SmK2P2S7 (#5)
functional: r2SCAN+rVV10 and r2SCAN
electron Frohlich coupling: 3.23
electron polaron binding: 78 meV
electron polaron mass: 2.4 m_e
hole Frohlich coupling: 3.47
hole polaron binding: 84 meV
hole polaron mass: 3.2 m_e

BaZnSe$_{2}$ (Pnma)
functional: r2SCAN+rVV10 and r2SCAN
electron Frohlich coupling: 1.92
electron polaron binding: 42 meV
electron polaron mass: 0.76 m_e
mean longitudinal polar phonon: 22 meV